First-principles data

a mean-field microkinetic model on rev-vdW-DF2 (worse than guessing on published processes) predicts that NiSi thermal ALD (Ni(Me-amd)2/purge/SiH$_{3}$N(CH$_{3}$)$_{2}$/purge) on NiSi(111) with mixed Ni/Si termination (doses: 10 Pa for 2 s then 100 Pa for 10 s, with 5 s purges, Me-amd: N,N'-dimethylacetamidinate) (remark: this model missed its lab check; growth from the precursor alone may be false; the precursor already loosens a ligand as it lands; the model has no sink for the precursor's carbon, so any that stays limits growth; saturation is unsure, as dense layers rebuild the surface; by-products leave only because the model's crowding weakens their binding; unlimited, CVD-like growth from an endless supply of gas, off the film's composition, with solid C favoured; the amount may depend on the film's assumed reach) has a net Ni growth per cycle (400 °C) of 7200 atoms/nm² and a net Si growth per cycle (400 °C) of 14000 atoms/nm².
r2SCAN+rVV10 gives one Ne atom in glassy TiO$_{2}$ (remark: not checked against measurements; a learned potential made the glass) a solution energy at the lowest site (from the free gas, negative if bound, median over 5 cells) of 0.16 eV and a solution energy at the lowest site with zero-point energy (from the free gas, negative if bound, median over 5 cells) of 0.19 eV.
harmonic transition-state theory on RPBE//rev-vdW-DF2 gives the reaction Al(N(CH3)2)(Me-amd)* → Al(N(CH3)2)* + Me-amd* on Al-terminated θ-CuAl2(001) (Me-amd: N,N'-dimethylacetamidinate) a log10 of the forward rate constant in s⁻¹ (200 °C) of 9.9, a log10 of the forward rate constant in s⁻¹ (300 °C) of 10.5, a log10 of the forward rate constant in s⁻¹ (400 °C) of 11.0 and a log10 of the backward rate constant in s⁻¹ (300 °C, per site at unit coverages) of 3.7.
HSE06 on r2SCAN+rVV10 geometries gives Ga-substituted AlN in the rocksalt structure (Ga cation-site fraction 83.3%) (stress-free, one quasi-random Ga40Al8N48 cell) (remark: not checked against measurements) a highest filled level relative to the wurtzite phase's (aligned at the anions) of 0.29 eV and a lowest empty level relative to the wurtzite phase's (aligned at the anions) of -0.93 eV.
rev-vdW-DF2 predicts that the reaction CH3CH* → CH3C* + H* on Mo/N-terminated β-Mo2N(001) has a C-H distance in the transition state (breaking bond) of 1.43 Å, a magnitude of the transition state's imaginary frequency (rigid slab) of 616 cm-1, a net Bader charge on the adsorbate in the transition state of -0.88 e and a zero-point correction to the forward barrier of -0.07 eV.
PBE0-D3(BJ) on r2SCAN+rVV10 geometries predicts that the reaction B-O + HCl → B-Cl + H-O of one molecule with one B-O bond in borophosphosilicate glass (BPSG) with 3 B and 2 P atoms per 14 Si atoms (Si$_{28}$B$_{6}$P$_{4}$O$_{75}$ cell) (at one 1.35 Å bond picked for a low product, with the attacked B bonded to 3 O, and the leaving O to 1 B and 1 Si at an angle of 134° to the bond) (remark: the same calculation in r2SCAN+rVV10 missed its lab check on reaction energies; the glass is a bond-switching model; the attacked bond doesn't fully break) has a reaction energy (from the free gas and the empty glass, negative if favourable) of -0.49 eV.
ωB97M-V//PBE0-D3(BJ) gives the gas-phase reaction IrF3 + NH3 → IrF2(NH2) + HF (remark: not checked against measurements; a ground state's spin is unsure) a reaction enthalpy at 298 K of -67.3 kJ/mol, a Gibbs energy of reaction at 298 K and 1 bar of -59 kJ/mol, a Gibbs energy of reaction at 500 K and 1 bar of -54 kJ/mol and a Gibbs energy of reaction at 700 K and 1 bar of -50 kJ/mol.
transition-state theory on rev-vdW-DF2//r2SCAN+rVV10 predicts that the reaction [C6H17NSi2]H* + Ru(EtCp)2 → [C6H17NSi2]Ru(EtCp)* + EtCpH (Ru(EtCp)2 = bis(ethylcyclopentadienyl)ruthenium) at a full inhibitor layer of hexamethyldisilazane (bound by SiMe3(NHSiMe3) → Si2C6H18N* + ½ H2; 1.9 per nm²) on clean Ru(0001) surface (1.57 nm² cell, gas at 10 Pa) (remark: not checked against measurements; with estimated vibrations) has a log10 of the rate constant of the reaction from the adsorbed state in s⁻¹ (250 °C) of -12.0.
r2SCAN+rVV10 predicts that (Mg, Ti)-codoped w-Al$_{0.67}$Sc$_{0.33}$N with Mg on 2.08% and Ti on 2.08% of cation sites (stress-free, one quasi-random Al30Sc16TiMgN48 cell) (remark: this method missed its lab check) has an electromechanical coupling kt² of 22.9 %.
r2SCAN with half a core hole gives an O atom (neighbours Ga at 1.90 Å (which has 4 O), Ga at 1.96 Å (4 O), In at 2.27 Å (5 O), In at 2.32 Å (5 O); 2.5 Å from the defect) at an O vacancy (charge +2; the missing O was bonded to 1 In and 2 Ga; nearest metals In at 2.1 Å, Ga at 2.2 Å, Ga at 2.3 Å, Ga at 2.7 Å and Ga at 3.2 Å) in In-Ga-O in the amorphous phase (In:Ga at. ratio 1:1) (1 eV broadening, energy scale calibrated to ZnO's measured peak) (remark: not checked against measurements; a learned potential made the glass; includes a lasting rearrangement of the glass) a peak cross-section of the O K-edge absorption (1st of 3 peaks) of 1.09 Mb, a peak cross-section of the O K-edge absorption (2nd of 3 peaks) of 1.10 Mb and a peak cross-section of the O K-edge absorption (3rd of 3 peaks) of 1.07 Mb.
scalar-relativistic CCSD(T) gives the Si–Sn pair (neutral atoms, isolated) (lowest electronic state found, relative to the separate atoms) (remark: not checked against measurements) an interaction energy (0.25 Å apart) of 7541.9 eV, an interaction energy (0.3 Å apart) of 5024.4 eV, an interaction energy (0.35 Å apart) of 3494.4 eV, an interaction energy (0.4 Å apart) of 2460.4 eV, an interaction energy (0.5 Å apart) of 1310.7 eV and an interaction energy (0.6 Å apart) of 768.2 eV.
PBEsol + defect scattering theory predicts that diplatinum silicide (I4/mmm) (remark: not checked against measurements; this defect holds the excess only above a site fraction of about 1e-04 at 400 °C; spin-orbit coupling would change it) has a residual resistivity per at.% of excess Si (dilute limit, with Si on Pt's site as the compensating defect) of 18.9 μΩ cm.